At the r²SCAN+rVV10 level, a Mo atom (in Cl4Mo; bonded to 4 Cl, and to 4 Nb of the surface) of the adsorbed product of the step MoCl5 → MoCl4* + Cl* on adsorbate-free Nb (110) facet (coverage 0.81 × 10¹⁴ cm⁻²) (remark: the product may have lower forms) shows a molybdenum–chlorine bond length of 2.52 Å, a smallest r(Mo–Nb) to a substrate atom of 2.58 Å, a longest adsorbate–surface Mo–Nb bond of 2.98 Å and a height relative to the topmost heavy atom of the surface before adsorption of 2.0 Å.